DFT results

vdW-DF-cx gives HfSnPt2Se8 (space group No. 10) (+2.4% uniaxial strain along [100]) an energy relative to the unstrained cell of 3.610 meV/atom and a uniaxial stress, positive in tension of 1.999 GPa.